Calculations on the Pb impurity on the (111) surface of copper [No. 225] (hcp-site adsorption of Pb on the 12.4 Å wide terraces of unreconstructed (557), A steps ({100} microfacets), 1 adatom per 7.6 Å of step) with PBEsol yield a height relative to the unrelaxed terrace of 2.15 angstrom and a nearest Pb–Cu separation of 2.65 angstrom. Calculations on an atomic N adsorbate on the (111)-oriented surface of cobalt [No. 225] (fcc-hollow adsorption of N midway between close-packed steps (type B, triangular microfacet), 3-fold coordinated by terrace Co, N–N spacing 7.3 Å in the step direction, unreconstructed vicinal (332) with 11.3 Å terraces) with PBEsol yield a height relative to the unrelaxed terrace of 1.05 angstrom and a nearest N–Co separation of 1.75 angstrom.